Calculated properties

GGA-PBEsol predicts that Sn$_{3}$Si$_{2}$ (space group R3m) (+0.8% uniaxial strain along [11-20]) has an atomic volume of 29 Å³ per atom.

GGA-PBEsol predicts that Zn3CdHgSeTe4 (space group Pm) (+3% uniaxial strain along [010]) has an atomic volume of 30 Å³ per atom.